First-principles data

With r2SCAN meta-GGA, we obtain for a 2D form of ordered W0.5Mo0.5SeTe (Cm) (number of layers: 2) an ionisation energy of 5.0 eV. Calculations on Al2PN (P-4m2) with DFT-LDA (remark: doubtful: it includes the strain energy of another functional's geometry) yield a formation energy referenced to the F-43m phases of AlN and AlP of 287.2 meV atom⁻¹. With DFT-LDA, we obtain for neutral Ge_i in ordered Ge0.125Si0.875 (R3) (32-site supercell) a density of states within about 0.4 eV of the Fermi energy of 0.235 states/eV per atom. With DFT (PBE), we obtain for neutral Na_Li in Cl8Li2MnNa4 (I4/mmm) (30-site supercell) an average outward movement of the atoms coordinating the defect site of 0.103 Å and a largest host-atom relaxation distance of 0.141 Å. Calculations on Al5W (P6_322) with DFT (PBE) yield an a of 4.909 Å, a lattice constant c of 8.890 Å, a volumetric mass density of 5.705 g/cc, an avg. NN distance rNN of 2.756 Å and a min. internuclear distance of 2.753 Å. Experimentally, Al5W (δ, hexagonal, P63) has a density of 5.71 g/cm³ (X-ray). With revPBE, we obtain for a (110) surface slab of CoTi (thickness ≈ 8 Å, Zr substituted for the outermost Ti) a density of states within about 0.2 eV of the Fermi energy of 0.759 states/eV per atom. With DFT (PBEsol), we obtain for CHfN2Nb2 (P-3m1) an a of 3.147 Å and a lattice constant c of 7.689 Å. With DFT (PBEsol), we obtain for Au_Cu (9-fold site) in cuprostibite (dicopper antimonide) (1 out of 16) a density of states within about 0.4 eV of the Fermi energy of 0.306 states/eV per atom. Calculations on N6NbTa5 (P-62m) with DFT (PBEsol) yield an a of 5.178 Å, a lattice constant c of 5.785 Å, a volumetric mass density of 13.37 g/cc, an avg. NN distance rNN of 2.077 Å and a min. internuclear distance of 2.036 Å. With rev-vdW-DF2, we obtain for tetragonal WSi2 (I4/mmm) (remark: doubtful: it includes the strain energy of another functional's geometry) a ΔEf of -0.2 eV per atom. Measurements on it find a formation enthalpy of -91.8 kJ/mol. With PBE+D3(BJ), we obtain for a neutral Mo vacancy (next to 6 S) in Mo2S3Se (P3m1) (24-atom cell) (remark: doubtful: the moment doesn't fit the electron count, so bands are partly filled on this k-mesh) a calculated energy separation between the highest filled and lowest empty states of 0.000 eV. Calculations on Mg_Ag in elemental silver (Fm-3m) (1 out of 27) with DFT (PBEsol) yield an a of 4.056 Å, a ⟨dNN⟩ (dopant site, 12-fold coordination) of 2.866 Å and a ΔV/V (per-atom volumes) of 0.370 %. Calculations on a (11-20) surface slab of ordered Cd0.5Hg0.5Te (approx. thickness: 7 Å, orientation: {110} (parent cubic basis)) with AM05 yield an electron affinity (EA) of 3.8 eV. Calculations on a (100)-oriented cubic germanium monotelluride surface (Fm-3m) (12.0 Å thick film) with PBEsol+SOC yield an ionisation energy of 4.2 eV. With DFT-LDA, we obtain for a 2D form of ε-indium(II) selenide (1-layer slab) (remark: doubtful: it includes the strain energy of another functional's geometry) a ΔEf of -0.4 eV per atom. Calculations on the (11-20) surface of TaNbN2 (P-6m2) (5.9 Å film) with r2SCAN+SOC (remark: doubtful: it includes the strain energy of another functional's geometry) yield a surface energy σ of 2.8 J/m^2. With DFT (PBE), we obtain for In2CO (R3m) an a of 3.678 Å and a lattice constant c of 17.54 Å. Calculations on the (111) surface of cubic Ag2O (Pn-3m) (10.9 Å film) with DFT-LDA yield an ionisation energy of 5.4 eV. Calculations on spinel-type AlFe2O4 with DFT (PBEsol) yield a ΔEf of -1.8 eV per atom. With DFT (PBEsol), we obtain for GeO6Sn2Zn (R3) a harmonic average of the effective mass of holes over crystal directions of 1.878 m_e, an arithmetic mean of the Voigt and Reuss shear moduli of 51.90 GPa, a VRH Young's modulus of 140.9 GPa, an elastic constant C11 of 247.1 GPa, an elastic constant C12 of 168.2 GPa and an elastic constant C13 of 118.2 GPa. Calculations on Si2CGe (R3m) with GFN1-xTB (tight binding) yield a density of states within about 0.4 eV of the Fermi energy of 0.102 states/eV per atom. With DFT (PBE), we obtain for a (110)-oriented FeScTa surface (Fmmm) (9.0 Å thick film) (remark: doubtful) an E_vac − EF of 3.7 eV. Calculations on the (100) surface of CuSe2 (Pnnm) (15.0 Å film) with r2SCAN+rVV10 yield a density of states within about 0.2 eV of the Fermi energy of 0.439 states/eV per atom. With DFT (PBE), we obtain for InGa3Se2S2 (Pm) an electron band mass of 0.14 m_e.